Computed values

- amorphous SiO2 with 4.1 OH per nm², tris(acetylacetonato)ruthenium adsorbed on a full inhibitor layer of (dimethylamino)trimethylsilane (bound by SiMe3(NMe2) + H* → SiC3H9* + C2H7N; 2.8 per nm²), less one molecule per cell,, 1.45 nm² cell, gas at 10 Pa: transition-state theory on r2SCAN+rVV10 (remark: not checked against measurements; crowded by its periodic images; one patch of a glass that a learned potential made; the slab has a lower form; with estimated vibrations) log10(equilibrium coverage) of the molecularly adsorbed species at 250 °C, as a fraction of sites and with reactions neglected -8.2